First-principles data

With DFT-r2SCAN, we obtain for CsVN2 (Fd-3m) an electron band mass of 0.38 m_0.

Calculations on Cr5O12 (R-3, no. 148) with r2SCAN+U yield an electron band mass of 8.62 m_0.

Calculations on LiNbO3-type ZnSnO3 (R3c, no. 161) with DFT-r2SCAN yield an electron band mass of 0.23 m_0.

Calculations on Cd4AsSe2Cl (Pm, no. 6) with r2SCAN+rVV10 yield an electron band mass of 0.10 m_0.

With DFT-r2SCAN, we obtain for KTaN2 (I-42d, no. 122) an electron band mass of 0.87 m_0.

Calculations on InGaAl2N4 (Pm, no. 6) with DFT-r2SCAN yield an electron band mass of 0.24 m_0.

Calculations on BPS4 (I222, no. 23) with DFT-r2SCAN yield an electron band mass of 1.18 m_0.

With DFT-r2SCAN, we obtain for α-TiNBr (Pmmn) an electron band mass of 0.43 m_0.

With DFT-r2SCAN, we obtain for B3AsP2 (R3m, no. 160) an electron band mass of 0.35 m_0.

With DFT-r2SCAN, we obtain for NaTlSe2 (I4/mcm, no. 140) an electron band mass of 0.36 m_0.

Calculations on Li2BaTa2O7 (I4/mmm, no. 139) with DFT-r2SCAN yield an electron band mass of 0.47 m_0.

With DFT-r2SCAN, we obtain for InGaS3 (Ama2) an electron band mass of 0.38 m_0.